AgV2O5 (silver vanadium oxide) [#59] was studied in r2SCAN+U, where its magnetic moment per atom equals 0.0 μB per atom.

Within r2SCAN, intermetallic YCo2Cu3 [#191] (remark: the magnetic order is undecided) is found to have a largest atom-resolved magnetic moment of 1.67 μ_B, a net magnetization of 0.37 T, an abs(P(EF)) of 19 % and a min(E_non-FM) − EFM of 0.0 meV per magnetic atom.

The (10-11) surface plane of hafnium nitride [#194] was studied in r2SCAN, where its γ_surf equals 2.3 J/m^2.

LiCdGaTe3 [C2221] was studied in HSE06, where its magnetic moment per atom equals 0.0 μB per atom.

WMoO2Cl4 [#12] was studied in r2SCAN+U+rVV10, where its calculated density equals 4.68 g cm⁻³ and its energy above the convex hull of competing phases equals 74 meV atom⁻¹.

Within r2SCAN+rVV10 with independent particles and G0W0's gap, at 589 nm, Cs3Sb2Br9 [P-3m1] (gap: G0W0, wavelength: 589, thickness: 500) is found to have a sub-direct-gap refractive index n(589 nm) of 2.19 and a refractive-index anisotropy Δn at 589 nm (when below the direct energy gap) of 0.008.

Be3Sb2P4 [#17] was studied in r2SCAN+rVV10, where its ΔEf equals -0.2 eV/atom.

Within r2SCAN, La5As4H [#87] is found to have a shear modulus μ of 35.4 GPa and a modulus of elasticity of 89 GPa.

Within r2SCAN, the (010) surface plane of intermetallic Ti4MnGaAl2 [#47] is found to have a γ_surf of 2.0 J/m^2.

Within r2SCAN, the (110) surface plane of K2NiF4-type calcium orthogermanate [#139] is found to have a γ_surf of 1.1 J/m^2.

The (110) surface plane of intermetallic Nb15Al3Sn2 [#10] was studied in r2SCAN, where its γ_surf equals 2.2 J/m^2.

Within r2SCAN+U, YMnInO5 (yttrium manganese indium oxide) [#8] is found to have a V/N of 12 Å³ per atom.

MgAlPO [#3] was studied in r2SCAN+rVV10, where its energy above the convex hull of competing phases equals 99 meV atom⁻¹ and its E_coh equals 4.77 eV/atom.

Cu2MnTiO6 [P-3m1] was studied in r2SCAN+U, where its ΔEf equals -1.6 eV/atom.

Mn4N3 (manganese nitride) [#166] was studied in r2SCAN, where its ΔEf equals -0.5 eV/atom.

boron subphosphide [#166] was studied in r2SCAN, where its calculated density equals 2.61 g cm⁻³, its energy above the convex hull of competing phases equals -187 meV atom⁻¹ and its E_coh equals 6.12 eV/atom. Measurements on B6P (R-3m) find a density of 2.597 g/cm³ (boron carbide type, 300 K, X-ray).